DFT results

r²SCAN run on CrF₅Ti [C2/c] finished: formation energy = -3.23 eV/atom
r²SCAN run on NiPb₃ [Cmce] finished: magnetic moment = 0.00 μB/atom